First-principles data

compound & system & method & remark & core-level Mo 3d5/2 binding energy (from the Fermi level, calibrated to one measured line) [eV] & core-level Mo 3d5/2 binding-energy shift (relative to the substrate's own line) [eV] \\
\hline
bare Mo(110) & surface Mo atom (bonded to 2 H and 10 Mo, and to Si of the adsorbate; 0.1 Å above the adsorbate-free surface's top heavy atom) beside reacted trisilylamine (split into H7NSi3 (on Mo) and 2 × H (on Mo)), coverage 0.89 per nm² & RPBE ΔSCF on r²SCAN+rVV10 geometries & its lab check passed, but had no case like this; other products may be lower & 227.77 & -0.12 \\